Computed values

We ran PET-OMat-S (machine-learned potential) on Ag2CuInS4 in I-42m, tetragonal (-0.8% biaxial strain parallel to (001)) and found that its E_strain is 0.377 meV per atom and its mean in-plane normal stress in the tension-positive convention is -0.333 GPa.
When Sr2CaMgCl8 in Cmmm, orthorhombic (+1% biaxial strain parallel to (100)) is calculated with DFT (PBEsol), the E_strain is 0.866 meV per atom and the mean in-plane normal stress in the tension-positive convention is 0.699 GPa.
When Hf6PtSn in P-3 (+1.5% biaxial strain in the (0001) plane) is calculated with PET-OMat-S (machine-learned potential), the E_strain is 5.426 meV per atom and the mean in-plane normal stress in the tension-positive convention is 2.753 GPa.
When D1a MoNi4 (+1% biaxial strain parallel to (110)) is calculated with PET-OMAD-S (machine-learned potential), the E_strain is 2.280 meV per atom and the mean in-plane normal stress in the tension-positive convention is 3.238 GPa.
We ran PET-OMAD-S+D3(BJ) (machine-learned potential) on MgAl2GeO6 in P-3m1, trigonal (-1.6% biaxial strain parallel to (0001)) and found that its E_strain is 7.161 meV per atom and its mean in-plane normal stress in the tension-positive convention is -7.098 GPa.
When Pb7SnS6Se2 in C2/m, monoclinic (-1.5% biaxial (100) strain at constant perpendicular cell length) is calculated with DFT (PBEsol), the E_strain is 4.498 meV per atom and the mean in-plane normal stress in the tension-positive convention is -1.895 GPa.
We ran PET-MAD-S 1.6 (machine-learned potential) on GaAl4P4As in R3m, rhombohedral (sheared by +1.2% between the [0001] and [11-20] axes) and found that its E_strain is 0.351 meV per atom and its shearing stress is 0.469 GPa.
When Mn3CoNi4 in P4/mmm (+1.5% biaxial strain in the (001) plane) is calculated with MEAM (force field), the E_strain is 3.060 meV per atom and the mean in-plane normal stress in the tension-positive convention is 2.762 GPa.
When CH3Cl3Sn in Pnma, orthorhombic (sheared by +2.4% between the [001] and [010] axes) is calculated with r2SCAN+D3(BJ), the E_strain is 0.152 meV per atom and the shearing stress is 0.108 GPa.
We ran PET-OMat-S (machine-learned potential) on Nb3SnC in Cmcm, orthorhombic (+3% biaxial (100) strain at constant perpendicular cell length) and found that its E_strain is 32.06 meV per atom and its mean in-plane normal stress in the tension-positive convention is 9.348 GPa.
When α-lead(II) oxide in P4/nmm, tetragonal (+2% [110] uniaxial strain, lateral dimensions fixed) is calculated with rVV10, the E_strain is 3.023 meV per atom and the applied uniaxial stress (σ > 0 for tension) is 2.290 GPa.
When SnBi2ZrO6 in R3, rhombohedral (sheared by +3% between the [0001] and [1-100] axes) is calculated with MACE-MPA-0 (machine-learned potential), the E_strain is 0.755 meV per atom and the shearing stress is 0.508 GPa.
We ran DFT (PBEsol) on TaNbAsP in Cm, monoclinic (sheared by +3% between the [100] and [010] axes) and found that its E_strain is 4.760 meV per atom and its shearing stress is 3.254 GPa.
We ran PET-MAD-S 1.6 (machine-learned potential) on OsGaO4 in P21/c (+1% biaxial strain in the (100) plane) and found that its E_strain is 2.862 meV per atom and its mean in-plane normal stress in the tension-positive convention is 4.264 GPa.
When potassium peroxide in Cmce, orthorhombic (uniaxially strained by -0.75% along [100]) is calculated with PET-MAD-S 1.6+D3(BJ) (machine-learned potential), the E_strain is 0.181 meV per atom and the applied uniaxial stress (σ > 0 for tension) is -0.421 GPa.
When In2Al4P3Sb3 in P3m1 (-2% biaxial strain in the (0001) plane) is calculated with DFT (r2SCAN), the E_strain is 9.227 meV per atom and the mean in-plane normal stress in the tension-positive convention is -2.858 GPa.
When Hg2Cd3S4Te in R3m, rhombohedral (+0.75% biaxial strain parallel to (10-10)) is calculated with Stillinger-Weber (force field), the E_strain is 0.983 meV per atom and the mean in-plane normal stress in the tension-positive convention is 0.791 GPa.
We ran PET-OMat-S (machine-learned potential) on La2Cu3ZnSn4 in P-4m2 (+0.75% biaxial strain in the (001) plane) and found that its E_strain is 0.484 meV per atom and its mean in-plane normal stress in the tension-positive convention is 0.467 GPa.
When Zr5Ru4In in P4/mmm, tetragonal (uniaxially strained by -2.4% along [100]) is calculated with PET-OMAD-S (machine-learned potential), the E_strain is 7.510 meV per atom and the applied uniaxial stress (σ > 0 for tension) is -5.689 GPa.
We ran DFT (r2SCAN) on Cu2HgSiO4 in Pmn2_1, orthorhombic (uniaxially strained by -0.75% along [010]) and found that its E_strain is 0.144 meV per atom and its applied uniaxial stress (σ > 0 for tension) is -0.432 GPa.
We ran r2SCAN+D3(BJ) on La2AsN in P4/mmm, tetragonal (uniaxially strained by -1.2% along [110]) and found that its E_strain is 2.028 meV per atom and its applied uniaxial stress (σ > 0 for tension) is -2.231 GPa.
We ran rev-vdW-DF2 on HgCdSTe in R3m, rhombohedral (-1% biaxial strain parallel to (0001)) and found that its E_strain is 1.367 meV per atom and its mean in-plane normal stress in the tension-positive convention is -0.704 GPa.
When Nb2Co7 in C2/m, monoclinic (-0.8% biaxial strain parallel to (100)) is calculated with MACE-MPA-0 (machine-learned potential), the E_strain is 1.442 meV per atom and the mean in-plane normal stress in the tension-positive convention is -2.370 GPa.
When In3S4 in Fd-3m, cubic (+1% biaxial strain parallel to (001)) is calculated with DFT (r2SCAN) (remark: doubtful), the E_strain is 0.786 meV per atom.